Within hybrid DFT (HSE06), In2Si2S3O3 in P1 (-2% axial strain in the [001] direction) is found to have a maximum first-shell Si–neighbour separation r_max of 1.645 Å and an average Poisson strain of 0.553 %. Within hybrid DFT (HSE06), SiC in C2/m (-3.6% axial strain in the [100] direction) is found to have a maximum first-shell Si–neighbour separation r_max of 1.913 Å and an average Poisson strain of 0.513 %. Si3C in Imm2 (biaxial ε∥ = -1.5%, (001) plane) was studied in DFT (r2SCAN), where its maximum first-shell Si–neighbour separation r_max equals 2.286 Å and its out-of-plane strain ε⊥ for the (001) orientation equals 0.656 %. Sr5BaSi2O10 in Fmm2 was studied in DFT (r2SCAN), where its maximum first-shell Si–neighbour separation r_max equals 1.636 Å. Within DFT (r2SCAN), SiSn in Imm2 (-4.5% axial strain in the [001] direction) is found to have a maximum first-shell Si–neighbour separation r_max of 2.598 Å and an average Poisson strain of 1.210 %. Within DFT (r2SCAN), Ge5Si3 in Pm (biaxial ε∥ = +2.4%, (001) plane) is found to have a maximum first-shell Si–neighbour separation r_max of 2.468 Å and an out-of-plane strain ε⊥ for the (001) orientation of -0.865 %. Within DFT (r2SCAN), Ge2SiC in Pmm2 (biaxial ε∥ = +1.5%, (001) plane) (remark: doubtful: the k-mesh, or the interpolation on it, may be too coarse) is found to have a maximum first-shell Si–neighbour separation r_max of 1.913 Å and an out-of-plane strain ε⊥ for the (001) orientation of -1.017 %. TiMoSiGe3 in C2 (biaxial ε∥ = -0.75%, (010) plane) was studied in DFT (r2SCAN), where its maximum first-shell Si–neighbour separation r_max equals 3.338 Å and its out-of-plane strain ε⊥ for the (010) orientation equals 0.800 %. Ge3Si in Pmma (biaxial ε∥ = -3%, (010) plane) was studied in DFT (r2SCAN), where its maximum first-shell Si–neighbour separation r_max equals 2.391 Å and its out-of-plane strain ε⊥ for the (010) orientation equals 1.506 %. Within HSE06+D3, orthorhombic SiS2 (+1.5% axial strain in the [100] direction) is found to have a maximum first-shell Si–neighbour separation r_max of 2.126 Å. SiO2 in Ibam (biaxial ε∥ = -3.6%, (010) plane) was studied in DFT (r2SCAN), where its maximum first-shell Si–neighbour separation r_max equals 1.625 Å and its out-of-plane strain ε⊥ for the (010) orientation equals 1.570 %. PbSiGe2 in C2/m (+3% axial strain in the [010] direction) was studied in DFT (r2SCAN), where its maximum first-shell Si–neighbour separation r_max equals 2.689 Å and its average Poisson strain equals -0.719 %.